{"formula": "osmium–mercury neutral-atom pair in isolation", "case": "lowest electronic state identified", "xc": "scalar-relativistic r2SCAN", "HOMO energy at 0.45 Å [eV]": -3.69, "HOMO energy at 0.5 Å [eV]": -4.80, "HOMO energy at 0.6 Å [eV]": -5.15, "HOMO energy at 0.7 Å [eV]": -5.75, "HOMO energy at 0.8 Å [eV]": -5.54, "HOMO energy at 0.9 Å [eV]": -5.21}